{"formula": "NpAl₃", "sg": "Pm3̄m, no. 221", "case": "neutral aluminum-site vacancy (VAl), 32-atom simulation cell", "xc": "rVV10", "remark": "doubtful", "net spin magnetization integrated over the cell [μB]": 0.000, "largest local magnetic moment (spin contribution) [μB]": 3.552}
{"formula": "Pt2SSe3", "sg": "Cm", "xc": "DFT-r2SCAN", "calculated E_gap [eV]": 0.0}
{"formula": "Ge3Si", "sg": "P21/m", "case": "(100) surface, 13.7 Å film, hydrogen-capped", "xc": "r2SCAN+rVV10", "calculated E_gap [eV]": 0.9}
{"formula": "Tl₂SnTe₅", "sg": "Fmmm, no. 69", "case": "antimony incorporated on the tellurium sublattice (SbTe) (4-fold site), 1-in-20 replacement", "experiment": "undoped Tl2SnTe5 (phase not stated): band gap 0.25 eV (Seebeck curve shape)", "xc": "HISS", "remark": "doubtful: the k-mesh, or the interpolation on it, may be too coarse", "calculated maximum gap around the Fermi energy [eV]": 0.313, "calculated highest occupied to lowest unoccupied eigenvalue gap [eV]": 0.313}
{"formula": "Li₄Cl₃Br", "sg": "Pm3̄m, no. 221", "case": "mercury incorporated on the lithium sublattice (HgLi) (next to 6 Cl), 1-in-16 replacement", "xc": "DFT-r2SCAN", "net spin magnetization integrated over the cell [μB]": 1, "largest local magnetic moment (spin contribution) [μB]": 0.435}
{"formula": "ScRu₂CoGa₄ (112̄0)", "sg": "R3̄m, no. 166", "case": "4.2 Å thin film", "xc": "DFT-HSE06", "work function φ [eV]": 3.8}
{"formula": "Ba3W2O9", "sg": "R-3m", "xc": "DFT-HSE06", "lattice parameter a [Å]": 5.731, "unit-cell edge length c [Å]": 20.94}
{"formula": "wolframite-type NiMoO4", "sg": "P2/c", "case": "Te substituting for Mo, 1 in 4", "xc": "DFT-r2SCAN", "remark": "not the ground state", "lattice parameter a [Å]": 4.579, "unit-cell edge length b [Å]": 5.640, "unit-cell edge length c [Å]": 4.903, "average distance from the impurity site to the 6 nearest atoms [Å]": 1.942, "per-atom volume change ΔV/V_0 [%]": 0.634}